Formula, Symmetry, Functional, Result
BaZn7S8, P-4m2, HSE, calculated band gap 2.55 eV
Ca2GaAlSi2, Imm2, linear response in PBEsol, electron-phonon coupling λ 1.31
GaSi2As, R3m, r²SCAN, volume 21.4 Å³ per atom
SnNbSe2, P-6m2, r2SCAN+rVV10, volume 23.4 Å³ per atom
half-Heusler HfIrSb, -, "r2SCAN, fully quasi-harmonic", mean linear thermal expansion at 300 K in the full quasi-harmonic approximation by r2SCAN 6.6 10⁻⁶/K
Hf2Zr3S3, P-6m2, anisotropic Eliashberg theory in PBEsol, superconducting temperature by anisotropic Eliashberg theory 0.6 K
Li2Mg2In, P4/mbm, r²SCAN, density 2.95 g/cm³; cohesive energy 1.89 eV/atom; states at Fermi level 0.254 per eV per atom
PtSnSe, Pca2_1, r2SCAN+rVV10, net moment 0.00 μB per atom
ScAlSi, Cmcm, "PBEsol, quasi-harmonic to first order", mean linear thermal expansion at 300 K by PBEsol 11.2 10⁻⁶/K; mean linear thermal expansion from 300 to 1000 K by PBEsol 12.3 10⁻⁶/K; mean Grüneisen parameter at 300 K by PBEsol 1.55
K2Cd(TeO3)2, R-3m, r2SCANh, calculated least direct gap 4.77 eV; calculated band gap with spin-orbit coupling 4.76 eV; density 4.60 g/cm³
Li2RhGe, F-43m, r²SCAN, volume 12.9 Å³ per atom
LiCu2P2, I4/mmm, GGA-PBEsol, phonon-limited resistivity at 300 K along the best direction 8.35 μΩ cm; ratio of the highest to the lowest resistivity by direction 1.30; phonon-limited resistivity at 77 K by Ziman's formula 1.37 μΩ cm; rise of the phonon-limited resistivity with temperature at 300 K 0.38 % per K; Drude lifetime of the electrons at 300 K 20.9 fs; plasma energy in PBEsol 4.87 eV
LiPd2H2, Immm, r²SCAN, volume 9.6 Å³ per atom
Na9H4F5, C2/m, HSE06+D3, calculated band gap 5.42 eV
NaBaNiH3, P6_3/mmc, r²SCAN, volume 14.4 Å³ per atom
CuMgAlSe3, Cm, HSE, net moment 0.00 μB per atom
NbSeS, Cm, r²SCAN, share of sunlight that a flat surface absorbs 58 %; transmittance of daylight through a film 200 nm thick 0.0 %
Li4AgI, R-3m, "r2SCAN+rVV10, for the best-conducting or the mean polarisation", energy of the lowest plasmon for the best-conducting or the mean polarisation 3.22 eV
SnNb2O6, R3, "r2SCAN with independent particles and HSE06's gap, at long wavelengths", long-wave birefringence by independent particles 0.055; long-wave refractive index by independent particles 2.29
Zr6OsPb2, Cmcm, r²SCAN, density 9.40 g/cm³; energy above competing phases 68 meV/atom; cohesive energy 5.62 eV/atom; states at Fermi level 0.70 per eV per atom
SrTa2O2Cl8, P4/nnc, HSE, calculated band gap 4.09 eV
Li2Pd3PtH2, P4/mmm, GGA-PBEsol, energy of formation -0.34 eV per atom
LaCuGeH, P-3m1, PBEsol with the coupling to phonons, Sommerfeld coefficient γ 5.23 mJ/(mol K²)
CuBeF4, Pnma, "PBEsol+U, of the electrons alone, at long wavelengths", birefringence 0.025; refractive index 1.515